α-cristobalite SiO2(101) with 4.9 single silanols per nm², band of the antisymmetric C-H stretch of CH3 bonded to C (4 modes per cell) at the reacting site after the step O-SiMe3* + SiH2(NEt2)2 → O-SiH2(NEt2)* + SiMe3(NEt2) (earlier: SiMe3(NMe2) binds at O-H and loses NMe2 as HNMe2), 1.6 nm² cell | DFT-PBEsol (remark: such values missed their lab check in r2SCAN+rVV10; the product may have lower forms) | intensity-weighted average harmonic wavenumber: 3033 cm^-1